{"compound": "LaSc2InN4", "space_group": "I4/mmm, No. 139", "method": "DFT-PBEsol", "lowest optical phonon at the zone centre (negative if imaginary) [cm⁻¹]": -320.2}
{"compound": "Ga3BN3P", "space_group": "P3m1", "method": "DFT (r2SCAN)", "lowest optical phonon at the zone centre (negative if imaginary) [cm⁻¹]": 102.8, "mean lattice thermal conductivity at 300 K [W/(m K)]": 133.4, "lattice thermal conductivity across the c axis at 300 K [W/(m K)]": 152.5, "lattice thermal conductivity along the c axis at 300 K [W/(m K)]": 95.15, "mean lattice thermal conductivity at 300 K with a single isotope of each element [W/(m K)]": 148.1}
{"compound": "Ba5SrSSe3Te2", "space_group": "Cm, No. 8", "method": "AM05", "remark": "doubtful: it includes the strain energy of another functional's geometry", "energy of mixing from Ba6SSe3Te2 and Sr6SSe3Te2 in the C2/m structure [meV/atom]": 2.569}
{"compound": "WMo3", "space_group": "Cmmm", "method": "EAM (force field)", "lowest optical phonon at the zone centre (negative if imaginary) [cm⁻¹]": 100.2}
{"compound": "Mg2Cd5Te7", "space_group": "R3m, No. 160", "method": "MACE-MPA-0+D3(BJ) (machine-learned potential)", "shear modulus (Hill average) [GPa]": 10.87, "Young's modulus (Hill average) [GPa]": 29.82, "elastic constant C11 [GPa]": 58.19, "elastic constant C12 [GPa]": 31.46, "elastic constant C13 [GPa]": 26.93, "elastic constant C33 [GPa]": 60.73}
{"compound": "Zr2PbGeS6Se2", "space_group": "Cm, No. 8", "system": "biaxially strained by +0.5% in the (100) plane", "method": "TASK", "theoretical band gap [eV]": 1.09}
{"compound": "TaSi2", "space_group": "Fddd, No. 70", "method": "HISS", "theoretical band gap [eV]": 0.00, "experiment": "TaSi2 (P6222): band gap = 0 eV (a metal, no gap)"}
{"compound": "ZrMoC2", "space_group": "P63/mmc, No. 194", "method": "DFT (r2SCAN)", "density of states within about 0.2 eV of the Fermi level [states/eV per atom]": 0.033}